| formula | symmetry | system | method | remark | work function Φ [eV] |
|---|---|---|---|---|---|
| YScAs | #129 | (100) facet, 8.1 Å thick film | MS-PBEl | - | 3.25 |
| BaCaZn | #12 | (110) facet, 8.5 Å thick film | WC | doubtful | 1.11 |